DFT results

crystal & functional & calculated excess of the least direct gap over the band gap by G0W0, before the exciton [eV] \\
\hline
layered perovskite Sr2TiO4 & G₀W₀@r2SCAN & 0.29 \\